Calculated properties

[RPBE ΔSCF on r2SCAN+rVV10 geometries] half-monolayer (2×1) phase of O in triply coordinated sites on Mo(110), surface Mo atom (bonded to H, O and 10 Mo; 1.1 Å below the adsorbate-free surface's top heavy atom; one of 2 alike) beside intact adsorbed trisilylamine, coverage = 0.89/nm2 (remark: its lab check passed, but had no case like this; at best metastable, as a reacted form is lower): Mo 3d5/2 BE (vs. EF, one-point calibration to experiment) = 227.98 eV, binding energy offset of the molybdenum 3d5/2 photoemission peak from the substrate's own peak = 0.09 eV